Q: What does scalar-relativistic MP2 give for the Ni + Kr system (two neutral atoms in free space) (lowest-energy state found, classical scattering from the repulsive branch, as a function of c.m. collision energy) (remark: not checked against measurements; less sure, as one determinant describes the pair poorly; far from CCSD(T), as second order isn't enough)?
A: The MTCS at 100 eV is 3.67 Å², the MTCS at 300 eV is 2.35 Å², the MTCS at 1000 eV is 1.33 Å² and the MTCS at 3000 eV is 0.678 Å².

Task: estimate the rev-vdW-DF2 result for CH3CH2OH(a) + N(CH3)2(a) → HN(CH3)2(a) + CH3CH2O(a) on a Mo(110) surface (remark: this method missed its lab check).
Answer: E_act vs. separately adsorbed reactants 0.44 eV

Q: What does rev-vdW-DF2 with HSE06 band edges give for Na substituting for Nb in ferroelectric NbLiO3 [R3c] (using elemental reference phases for the atomic chemical potentials) (remark: not checked against measurements)?
A: The E_form (EF at midgap) is 8.19 eV and the equilibrium charge state for a mid-gap Fermi level is -4 e.

Task: estimate the r2SCAN+rVV10//rev-vdW-DF2 result for the reaction CoCp(CO)* → Co(Cp)* + CO* on Al/Co-terminated CoAl(110) (remark: this method puts whole depositions too far uphill; the energy of spin polarization is rev-vdW-DF2's; the slab's lower magnetic state isn't used).
Answer: reaction energy E_rxn, non-interacting separate adsorbates -0.21 eV